Calculated properties

| formula | symmetry | theory | theoretical density [g/cm³] | E_coh [eV per atom] | expt. |
|---|---|---|---|---|---|
| cobalt(II) telluride (CoTe) | F-43m, #216 | r²SCAN+rVV10 | 6.02 | 3.70 | CoTe (B8, P63/mmc): density = 8.77 g/cm³ |